Calculated properties

wurtzite BP, conduction electrons | r2SCAN + spin-orbit coupling | maximum power factor per unit relaxation time (PF/τ) at 300 K 17 ×10¹⁰ W/(m K² s) | maximum power factor per unit relaxation time (PF/τ) at 600 K 61 ×10¹⁰ W/(m K² s) | maximum power factor per unit relaxation time (PF/τ) at 900 K 120 ×10¹⁰ W/(m K² s)
KAl(CO3)2 (R-3, no. 148) | r²SCAN | constant-volume specific heat (Cv, 298 K) 0.800 kJ/(kg K)
Sr3Rh8B6 (Fmmm) | r²SCAN | electrical resistivity along the a axis at 300 K 22 μΩ-cm | resistivity ρb at T = 300 K 20 μΩ-cm | c-axis resistivity at 300 K 31 μΩ-cm
RuSbAs (Pmn21) | r²SCAN (remark: without LO-TO splitting) | highest-frequency Γ mode without LO–TO splitting 273 1/cm
Pb4Zr2Ta2O13 (P1) | r²SCAN | Kurtz–Perry effective second-harmonic generation coefficient dKP 3.92 pm/V | d_max for E(2ω) ∥ E(ω) 5.93 pm/V | Miller δ 0.044 pm/V
AuAsTeO6 (P-31c) | r²SCAN (remark: has imaginary modes) | maximum imaginary frequency in the phonon spectrum (given as negative) -41 1/cm
Mg2(BO3)F (Pnma, no. 62), T/K = 300 | r²SCAN | median phonon mean free path for heat conduction 19 nm | median vg of heat-carrying phonons 3.9 km s⁻¹ | median relaxation time of heat-carrying phonons 4.3 ps
strontium tin iridium oxide (Sr2SnIrO6) (P21/c, no. 14) | r2SCAN and HSE06 | high-frequency dielectric constant ε∞ 5.06 | vibrational part of the static dielectric constant 10.2 | refractive index (RI) 2.25 | Δn 0.066 | reflectance R (hν < Eg) 0.148 | electronic polarisability 17.6 Å³ per formula unit
Ca2ZrO4 (Pbam) | r²SCAN | Froehlich coupling parameter of the electron polaron 3.00 | e⁻ polaron binding energy 223 meV | electron polaron effective mass 2.0 mₑ | hole Fröhlich parameter αh 6.04 | mean polar LO phonon energy 71 meV
baddeleyite-type NbON (P21/c, no. 14) | r²SCAN | average phonon frequency of the Nb atoms 248 1/cm | average phonon frequency of the O atoms 446 1/cm | average phonon frequency of the N atoms 566 1/cm
barium lanthanum yttrium sulfide (Ba3LaYS6) (R-3c, no. 167), T/K = 600 | r2SCAN+rVV10 | frequency ω at which the normalized cumulative κL of 100 nm grains reaches 50% 44 1/cm | frequency ω at which the normalized cumulative κL of 100 nm grains reaches 90% 158 1/cm
pyroxene CaZnGe2O6 | r²SCAN | static dielectric constant κ 10.1